Calculated properties

compound; space group; system; theory; remark; barrier to splitting gaseous CH4 by a learned potential, which relaxed the structures [eV]; barrier to splitting adsorbed CH4 by a learned potential, which relaxed the structures [eV]; transition-state energy for splitting CH4 by a learned potential, which relaxed the structures [eV]
trigonal Ba8Nb7O24; P-3m1, no. 164; (0001)-oriented surface; PET-MAD, on structures that it relaxed and DFT didn't; on (0001), nearest to O; 2.592; 2.93; 2.59
Hf2ZnAl3; R-3m; (10-11) surface; PET-MAD, on structures that it relaxed and DFT didn't; on the Hf side of (10−11), next to Hf; 0.149; 0.64; 0.15